DFT results

compound  case  functional  remark  log10 of the pseudo-first-order rate constant in s⁻¹ per free site, from the gas at 1 Torr and 25 °C  log10 of the pseudo-first-order rate constant in s⁻¹ per free site, from the gas at 1 Torr and 250 °C  log10 of the pseudo-first-order rate constant in s⁻¹ per free site, from the gas at 1 Torr and 600 °C
amorphous SiO₂ with 4.1 F/nm²  etch step (*O)SiF3 + Cl(g) → *O• + SiClF3(g) (Cl• breaking the last Si-O back bond, from the Si side; once the site has reacted with 2 HF), at a site where one Si atom starts bonded to F at 1.56, F at 1.57, F at 1.57, O at 1.60 Å, 1.45 nm² cell  transition-state theory on r²SCAN+rVV10  this method missed its lab check on barriers; one patch of a glass that a learned potential made; one site of one small amorphous model; semilocal DFT tends to lower or remove radicals' barriers; the products lie above the transition state; the surface is metastable, as it has a lower form; without the halogen atom's spin-orbit coupling  -14.5  -6.6  -2.3